compound, case, functional, remark, gallium-71 quadrupolar coupling C_Q [MHz], asymmetry parameter η of the electric field gradient tensor
"a-InGaZnO4 (low density, 5.24 g/cc)", "Ga atom (bonded to 4 O at 1.82 to 1.88 Å) (the higher in coupling of 2 such), quenched sample no. 5, free of defects", DFT (r2SCAN), such values missed their lab check; a learned potential made the glass, 13.4, 0.55